First-principles data

formula & case & theory & remark & result \\
\hline
Si(100)-2×1 saturated with one OH and one H per dimer (OH groups aligned on one side of the row) & band of the bend of OH bonded to Si (mixed with the motion of the slab's own bonds; 4 modes per cell), 1.2 nm² supercell & PBEsol & not checked against measurements; rough, from few k-points & IR intensity per cell summed over both in-plane directions 450 km/mol \\
α-cristobalite SiO2(101) with 4.9 single silanols per nm² & band of the bend of OH bonded to Si (the higher in wavenumber of 2 such; one mode per cell) at the reacting site after the step O-SiH3* + H2O → O-SiH2(OH)* + H2 (earlier: SiH3(NiPr2) binds at O-H and loses NiPr2 as HNiPr2), 1.6 nm² cell & rev-vdW-DF2 & not checked against measurements; the product may have lower forms & infrared intensity per cell for polarization perpendicular to the surface 0.0 km/mol \\